formula & space group & case & theory & theoretical minimum vertical band gap [eV] \\
\hline
tetragonal Ga$_{3}$InP$_{2}$Sb$_{2}$ & P$\bar{4}$m2 & (001) biaxial strain, ε = -1% & r²SCANh & 0.848 \\